Calculations on the reaction Ru(CH2CHCH2)2(cod)* → Ru(cyclo[CCH2CH2CHCHCH2CH2CH])(CH2CHCH2)2* + H* on Ru(0001) (cod: 1,5-cyclooctadiene) with RPBE//rev-vdW-DF2 (remark: it probably has a faster way to split) yield a transition-state energy relative to the gas-phase reactant of 1.68 eV.

Calculations on the surface dissociation step CH$_3$CH(CH$_3$)CH$_3$* + * → CH$_3$CH(CH$_2$)CH$_3$* + H* on Al/Ni-terminated NiAl(110) with RPBE//rev-vdW-DF2 yield a transition-state energy relative to the gas-phase reactant of 1.84 eV.